{"formula": "CuPt-ordered In2PAs", "case": "+3% biaxial strain in the (0001) plane, other dimensions held", "xc": "PW91", "remark": "without LO-TO splitting", "highest-frequency Γ mode without LO–TO splitting [cm^-1]": 277}
{"formula": "tetragonal Ba2SbI", "sg": "P4/mmm", "xc": "GGA-PBE", "remark": "without LO-TO splitting", "highest-frequency Γ mode without LO–TO splitting [cm^-1]": 108}
{"formula": "hexagonal MgB2", "sg": "P6/mmm", "case": "on the lattice of AlB2", "xc": "GGA-PBEsol", "remark": "without LO-TO splitting", "highest-frequency Γ mode without LO–TO splitting [cm^-1]": 749}
{"formula": "orthorhombic NbMo", "sg": "Cmmm", "xc": "GGA-PBE", "remark": "without LO-TO splitting", "highest-frequency Γ mode without LO–TO splitting [cm^-1]": 241}
{"formula": "tetragonal NaAlSi", "sg": "P4/nmm", "case": "+0.5% biaxial strain in the (110) plane", "xc": "PET-OMat-S (machine-learned potential)", "remark": "without LO-TO splitting", "highest-frequency Γ mode without LO–TO splitting [cm^-1]": 373}
{"formula": "cubic MoC", "sg": "Fm-3m", "xc": "GGA-PBE", "remark": "without LO-TO splitting", "highest-frequency Γ mode without LO–TO splitting [cm^-1]": 373}
{"formula": "orthorhombic SnSiS4", "sg": "Fmm2", "xc": "MACE-MPA-0 (machine-learned potential)", "remark": "without LO-TO splitting", "highest-frequency Γ mode without LO–TO splitting [cm^-1]": 474}
{"formula": "MnBr2", "case": "free-standing 2D crystal", "xc": "PBEsol+U", "remark": "without LO-TO splitting", "highest-frequency Γ mode without LO–TO splitting [cm^-1]": 243}
{"formula": "SrPtSb", "sg": "P-6m2", "xc": "PET-MAD-S 1.6 (machine-learned potential)", "remark": "without LO-TO splitting", "highest-frequency Γ mode without LO–TO splitting [cm^-1]": 178}
{"formula": "WSeTe", "case": "free-standing 2D crystal", "xc": "GGA-PBE", "remark": "without LO-TO splitting", "highest-frequency Γ mode without LO–TO splitting [cm^-1]": 273}
{"formula": "trigonal GeSSe", "sg": "P3m1", "xc": "PBE+D3(BJ)", "remark": "without LO-TO splitting", "highest-frequency Γ mode without LO–TO splitting [cm^-1]": 351}
{"formula": "α-SnO", "sg": "P4/nmm", "case": "+3.6% biaxial strain in the (001) plane", "xc": "PBE+D3(BJ)", "remark": "without LO-TO splitting", "highest-frequency Γ mode without LO–TO splitting [cm^-1]": 389}